DFT results

| Formula | Case | Functional | Remark | Mean length of the stretching bonds [Å] |
|---|---|---|---|---|
| α-cristobalite SiO₂(101) slab bearing 4.9 single silanols (≡Si-OH) per square nanometer of surface | band of the Si-O stretch of OH bonded to Ru and Si (one mode per cell) at the reacting site after the step O-Ru(C5H5)* + H2O → O-Ru(OH)* + CpH (earlier: RuCp2 binds at O-H and loses Cp as CpH), 1.6 nm² cell | rev-vdW-DF2 | the product may have lower forms | 1.683 |